We ran r2SCAN on monoclinic OsPb<sub>2</sub>SrO<sub>6</sub> (space group P2<sub>1</sub>/c) and found that its PDOS(E<sub>F</sub>) of strontium 4d orbitals per eV per atom of Sr is 0.035, its PDOS(E<sub>F</sub>) of lead 6s orbitals per eV per atom of Pb is 0.045, its PDOS(E<sub>F</sub>) of lead 6p orbitals per eV per atom of Pb is 0.060, its PDOS(E<sub>F</sub>) of osmium 5d orbitals per eV per atom of Os is 0.93 and its PDOS(E<sub>F</sub>) of oxygen 2p orbitals per eV per atom of O is 0.19.

We ran r2SCAN on tetragonal Al<sub>4</sub>AuAg<sub>3</sub>La<sub>2</sub> (space group P-4m2) and found that its PDOS(E<sub>F</sub>) of lanthanum 5d orbitals per eV per atom of La is 1.25, its PDOS(E<sub>F</sub>) of lanthanum 4f orbitals per eV per atom of La is 0.088, its PDOS(E<sub>F</sub>) of silver 4d orbitals per eV per atom of Ag is 0.085, its PDOS(E<sub>F</sub>) of gold 5d orbitals per eV per atom of Au is 0.13 and its PDOS(E<sub>F</sub>) of aluminum 3p orbitals per eV per atom of Al is 0.57.

We ran r2SCAN on orthorhombic AuRhTa<sub>2</sub> (space group Pmmm) and found that its PDOS(E<sub>F</sub>) of tantalum 5d orbitals per eV per atom of Ta is 0.85, its PDOS(E<sub>F</sub>) of rhodium 4d orbitals per eV per atom of Rh is 0.37 and its PDOS(E<sub>F</sub>) of gold 5d orbitals per eV per atom of Au is 0.15.

We ran r2SCAN on hexagonal Ir<sub>6</sub>YSi<sub>4</sub> (space group P-6m2) and found that its PDOS(E<sub>F</sub>) of yttrium 4d orbitals per eV per atom of Y is 0.20, its PDOS(E<sub>F</sub>) of iridium 5d orbitals per eV per atom of Ir is 0.35 and its PDOS(E<sub>F</sub>) of silicon 3p orbitals per eV per atom of Si is 0.098.

We ran r2SCAN on cubic CuRuMgSc (space group F-43m) and found that its PDOS(E<sub>F</sub>) of scandium 3d orbitals per eV per atom of Sc is 0.33, its PDOS(E<sub>F</sub>) of ruthenium 4d orbitals per eV per atom of Ru is 0.20 and its PDOS(E<sub>F</sub>) of copper 3d orbitals per eV per atom of Cu is 0.055.

When orthorhombic PtV<sub>2</sub>N (space group Cmcm) is calculated with r2SCAN, the PDOS(E<sub>F</sub>) of vanadium 3d orbitals per eV per atom of V is 1.12, the PDOS(E<sub>F</sub>) of platinum 5d orbitals per eV per atom of Pt is 0.31 and the PDOS(E<sub>F</sub>) of nitrogen 2p orbitals per eV per atom of N is 0.079.

When tetragonal CrMoB<sub>2</sub> (space group I-4m2) is calculated with r2SCAN, the PDOS(E<sub>F</sub>) of molybdenum 4d orbitals per eV per atom of Mo is 0.36, the PDOS(E<sub>F</sub>) of chromium 3d orbitals per eV per atom of Cr is 0.70 and the PDOS(E<sub>F</sub>) of boron 2p orbitals per eV per atom of B is 0.058.

We ran r2SCAN on tetragonal NiZr<sub>2</sub>Mg (space group P4mm) and found that its PDOS(E<sub>F</sub>) of zirconium 4d orbitals per eV per atom of Zr is 0.73 and its PDOS(E<sub>F</sub>) of nickel 3d orbitals per eV per atom of Ni is 0.45.

When hexagonal Sn<sub>3</sub>Pd<sub>2</sub>NiSc<sub>3</sub> (space group P-62m) is calculated with r2SCAN, the PDOS(E<sub>F</sub>) of scandium 3d orbitals per eV per atom of Sc is 0.32, the PDOS(E<sub>F</sub>) of nickel 3d orbitals per eV per atom of Ni is 0.25, the PDOS(E<sub>F</sub>) of palladium 4d orbitals per eV per atom of Pd is 0.091, the PDOS(E<sub>F</sub>) of tin 5s orbitals per eV per atom of Sn is 0.033 and the PDOS(E<sub>F</sub>) of tin 5p orbitals per eV per atom of Sn is 0.14.

When tetragonal CuAg<sub>2</sub>SiTe<sub>4</sub> (space group I-4) is calculated with r2SCAN+rVV10, the PDOS(E<sub>F</sub>) of silver 4d orbitals per eV per atom of Ag is 0.30, the PDOS(E<sub>F</sub>) of copper 3d orbitals per eV per atom of Cu is 0.69, the PDOS(E<sub>F</sub>) of silicon 3p orbitals per eV per atom of Si is 0.060, the PDOS(E<sub>F</sub>) of tellurium 5s orbitals per eV per atom of Te is 0.008 and the PDOS(E<sub>F</sub>) of tellurium 5p orbitals per eV per atom of Te is 1.08.

We ran r2SCAN on HfZr3C2S2 (space group P3m1) and found that its PDOS(E<sub>F</sub>) of hafnium 5d orbitals per eV per atom of Hf is 0.23, its PDOS(E<sub>F</sub>) of zirconium 4d orbitals per eV per atom of Zr is 0.31, its PDOS(E<sub>F</sub>) of carbon 2p orbitals per eV per atom of C is 0.030 and its PDOS(E<sub>F</sub>) of sulfur 3p orbitals per eV per atom of S is 0.030.

When tetragonal Ir<sub>2</sub>CeSi<sub>2</sub> (space group P4/nmm) is calculated with r2SCAN, the PDOS(E<sub>F</sub>) of cerium 5d orbitals per eV per atom of Ce is 0.44, the PDOS(E<sub>F</sub>) of cerium 4f orbitals per eV per atom of Ce is 1.53, the PDOS(E<sub>F</sub>) of iridium 5d orbitals per eV per atom of Ir is 0.24 and the PDOS(E<sub>F</sub>) of silicon 3p orbitals per eV per atom of Si is 0.23.